First-principles data

formula, symmetry, case, theory, remark, result
baddeleyite-type hafnium oxide, -, "Ta dopant on a Hf site adjacent to a H interstitial, charge 0, C1 symmetry, local vibrational mode: the 3rd highest of 3", r2SCAN, -, isotope shift of the harmonic wavenumber (¹⁸O in place of ¹⁶O at a nearby O) -3.3 cm-1
α-quartz SiO2, P3221, "B on Si's site next to P on Si's site, charge 0, C1 symmetry, local vibrational mode: the 4th highest of 6, mainly a stretch of O-P, in a phonon gap", r2SCAN, "its lab check passed, but had no case like this", isotope shift of the harmonic wavenumber (¹⁸O in place of ¹⁶O at an O 1.58 Å from the defect's P) -30.1 cm-1
β-silicon nitride, -, "O interstitial adjacent to an O interstitial, charge -1, C1 symmetry, local vibrational mode: the only one, mainly a stretch of N-N", r2SCAN, -, isotope shift of the harmonic wavenumber (¹⁵N in place of ¹⁴N at the defect's N) -23.1 cm-1; isotope shift of the harmonic wavenumber (¹⁵N in place of ¹⁴N at an N 1.37 Å from the defect's N) -15.5 cm-1
diamond cubic silicon, -, "substitutional Bi impurity adjacent to a N interstitial, charge 0, Cs symmetry, local vibrational mode: the 2nd highest of 3", r2SCAN, -, isotope shift of the harmonic wavenumber (¹⁵N in place of ¹⁴N at the defect's N) -14.7 cm-1; isotope shift of the harmonic wavenumber (³⁰Si in place of ²⁸Si at a Si 1.74 Å from the defect's N) -5.0 cm-1
α-Al2O3, R-3c, "C on O's site next to Hf on Al's site, charge +1, C1 symmetry, local vibrational mode: the only one", r2SCAN, "its lab check passed, but had no case like this; may lie within the host's longitudinal optical band", isotope shift of the harmonic wavenumber (¹³C in place of ¹²C at the defect's C) -20.9 cm-1
4H-silicon carbide, -, "C-on-Si antisite defect adjacent to a H interstitial, 4H polytype, charge +1, Cs symmetry, local vibrational mode: the 4th highest of 6, in a phonon gap", r2SCAN, "its lab check passed, but had no case like this", isotope shift of the harmonic wavenumber (D in place of the defect's H) -13.2 cm-1; harmonic H/D wavenumber ratio (D in place of the defect's H) 1.020; isotope shift of the harmonic wavenumber (¹³C in place of ¹²C at the defect's C) -1.4 cm-1; isotope shift of the harmonic wavenumber (¹³C in place of ¹²C at a C 1.09 Å from the defect's H) -13.2 cm-1
hexagonal gallium nitride, -, "Li dopant on a Ga site adjacent to a Li interstitial, charge -1, Cs symmetry, local vibrational mode: the highest of 9 found about its light atoms", r2SCAN, further local modes may be missing, isotope shift of the harmonic wavenumber (⁶Li in place of ⁷Li at both of the defect's Li) 52.6 cm-1; isotope shift of the harmonic wavenumber (¹⁵N in place of ¹⁴N at an N 1.85 Å from the defect's Li) -4.3 cm-1